Computed values

Ta3NbGa2 in Amm2 by PBEsol -> density of states within about 0.4 eV of the Fermi level 0.801 states/eV per atom, energy of mixing from Nb2Ga and Ta2Ga in the I4/mmm structure 0.091 meV/atom
Al₂C in P3̄m1 by MVS -> density of states within about 0.2 eV of the Fermi level 0.129 states/eV per atom
BaSe₂S in P4̄2₁m by B1WC -> calculated widest gap near the Fermi level 2.029 eV, calculated gap between filled and empty levels 2.029 eV
Ba₂BiI in R3̄m, (101̄0) surface plane, 13.1 Å thick film by SevenNet-l3i5 (machine-learned potential) -> surface energy 0.38 J/m²
Pd₂CuSn in P4/mmm, neutral Cu antisite on the Sn site (Cu_{Sn}), 32-atom supercell, referenced to the pure elements by optB88-vdW (remark: doubtful: it includes the strain energy of another functional's geometry) -> formation energy 0.11 eV
SrPtAgGa₂ in P4/nmm, (100) surface plane, 8.8 Å thick film by PBEsol (remark: doubtful) -> density of states within about 0.2 eV of the Fermi level 0.587 states/eV per atom
ScVO₃ in Pnma, neutral vacancy on the vanadium sublattice (v_{V}), 40 atoms/cell by PBEsol -> net spin moment of the cell 11 μB, largest spin moment on one atom 1.378 μB
Au14CuGe in Amm2, neutral Ge-on-Au antisite (site 4 of 7), 32-atom cell by LDA -> density of states within about 0.4 eV of the Fermi level 0.324 states/eV per atom